Calculated properties

An Al atom (bonded to 1 O at 1.86 Å and 6 Ti at 2.73 to 3.18 Å; 2.8 Å from the defect's centre; in the electrode's outer plane) at Si on Ti's site (in the electrode's outer plane) in a stack of m-phase HfO$_{2}$(001) contacted on both sides by Ti$_{3}$AlC(001) was studied in LAK ΔSCF on r2SCAN geometries (remark: atoms' shifts narrowly missed their lab check; one small model of the interface; atoms move off their sites; the stack's own moments are left out; the frozen core made Al's shifts 12% off in test molecules), where its Al 2p core-electron binding energy (CEBE) minus its mean inside the electrode without the defect equals 0.95 eV. Within HSE06 ΔSCF, an Al atom (bonded to 3 O at 1.71 to 1.77 Å and 1 N at 1.91 Å; bonded to the added N; 0.4 Å into the amorphous Al2O3 from the interface) at an O vacancy with added N (charge +3; spin moment 2 μB; 1.1 Å into the amorphous In3GaZn2O8 from the interface) in a stack of amorphous Al$_{2}$O$_{3}$/amorphous In$_{3}$GaZn$_{2}$O$_{8}$ heterostructure (remark: atoms' shifts narrowly missed their lab check; one small model of the interface; the mean of any spin-split line; includes a wider rearrangement of the stack; atoms move off their sites; the frozen core made Al's shifts 12% off in test molecules) is found to have an Al 2p core-level shift with respect to the mean binding energy in the interior of a-Al$_{2}$O$_{3}$ without the defect of 0.83 eV. Within r2SCAN ΔSCF, Al on Y's site next to Zr on Y's site in cubic Y2O3 (space group Ia-3) (charge -1, on the Y site with 6 O at 2.25 to 2.33 Å, atom: Al with 3 O at 1.82 to 1.86 Å and 2 Y at 2.98 to 2.99 Å, part of the defect) (remark: such values missed their lab check, which had only other elements) is found to have an Al 2p BE shift referenced to the aluminum-on-yttrium defect with charge 0 of -1.62 eV, an initial-state contribution to the Al 2p core-level shift relative to substitutional Al on the Y site in charge state 0 of -1.08 eV and a final-state relaxation contribution to the Al 2p BE shift (reference: Al on the Y sublattice at charge 0) of -0.54 eV. A defect pair of substitutional As and substitutional Al ($\mathrm{As_{C}}$–$\mathrm{Al_{C}}$) in diamond (C) (charge +2, atom: Al with 9 C at 1.79 to 2.18 Å and 1 As at 2.23 Å, part of the defect) was studied in r2SCAN ΔSCF (remark: such values missed their lab check, which had only other elements; one k-point can split like atoms by about 0.3 eV; less sure, as charge may have moved towards the hole), where its Al 2p BE shift referenced to the aluminum-on-carbon defect with charge -1 equals 6.16 eV and its final-state relaxation contribution to the Al 2p BE shift (reference: Al on the C sublattice at charge -1) equals -0.10 eV. Within r2SCAN ΔSCF on HSE06 geometries, an Al atom (bonded to 2 O at 1.77 to 1.94 Å, 1 C at 1.98 Å and 1 Al at 2.62 Å; 1.5 Å from the defect's centre; 1.2 Å into the amorphous Al2O3 from the interface at the C face (000-1) of 4H-SiC) at an O vacancy (charge 0; 1.8 Å into the amorphous Al2O3 from the interface at the C face (000-1) of 4H-SiC) in a stack of Al$_{2}$O$_{3}$/4H-SiC(0001) interface (remark: atoms' shifts narrowly missed their lab check; one small model of the interface; the frozen core made Al's shifts 12% off in test molecules) is found to have a ΔE$_{B}$(Al 2p) relative to the same atom in the defect-free system of -0.65 eV. Within HSE06 ΔSCF, an Al atom (bonded to 6 O at 1.86 to 2.06 Å; bonded to the added O; 2.4 Å into the amorphous Al2O3 from the interface) at interstitial O (charge -2; 3.4 Å into the amorphous Al2O3 from the interface) in a stack of orthorhombic-phase (100) Hf$_{0.5}$Zr$_{0.5}$O$_{2}$ on top of a-Al$_{2}$O$_{3}$ (remark: atoms' shifts narrowly missed their lab check; one small model of the interface; the alloy is an ordered stand-in; includes a wider rearrangement of the stack; a lower structure may be missing; the frozen core made Al's shifts 12% off in test molecules) is found to have an Al 2p core-level shift with respect to the mean binding energy in the interior of a-Al$_{2}$O$_{3}$ without the defect of -0.18 eV.